Calculated properties

TPSS run on NiZnGa2 (space group P-3m1) finished: density of states at the Fermi level = 0.507 states/eV per atom, average Fermi velocity = 7.947 10⁵ m/s
PBEsol run on Rb2MoPAs (space group Immm) finished: density of states at the Fermi level = 1.018 states/eV per atom
r2SCAN run on PbSc2NbO6 (space group R32) finished: density of states at the Fermi level = 0.580 states/eV per atom
r2SCAN run on C54 TiSi2 (space group Fddd) finished: density of states at the Fermi level = 0.356 states/eV per atom
PBE run on BaSrTa2O6 (space group Amm2), on the lattice of BaSrRu2O6 (remark: doubtful) finished: density of states at the Fermi level = 0.302 states/eV per atom
PBEsol run on YInAlAs3 (space group I4mm) finished: density of states at the Fermi level = 0.423 states/eV per atom
PBE+D3(BJ)-ATM run on osbornite (titanium nitride), +1% uniaxial strain along [001] finished: density of states at the Fermi level = 0.418 states/eV per atom, average Fermi velocity = 7.168 10⁵ m/s, total energy per atom referenced to zero strain = 1.763 meV per atom, σ (uniaxial, tension positive) = 5.871 GPa
PBEsol run on TiTa (space group Cmmm) finished: density of states at the Fermi level = 1.734 states/eV per atom, average Fermi velocity = 3.696 10⁵ m/s, arithmetic mean of the Voigt and Reuss shear moduli = 43.04 GPa, modulus of elasticity (Hill average) = 118.4 GPa, Hill-averaged Poisson ratio = 0.376, polycrystalline longitudinal sound velocity = 4.405 km s⁻¹